DFT results

With r²SCAN+rVV10, we obtain for Pt3Bi4Te2 (space group No. 157) a bulk modulus of 53 GPa.
Calculations on Sc4GaTe (space group P4/nmm) with r²SCAN+rVV10 yield a bulk modulus of 76 GPa.
With r²SCAN+rVV10, we obtain for Ac4InTe3 (space group No. 221) a bulk modulus of 52 GPa.
With r²SCAN+U, we obtain for LaFeTeO6 (space group P-31c) a bulk modulus of 140 GPa.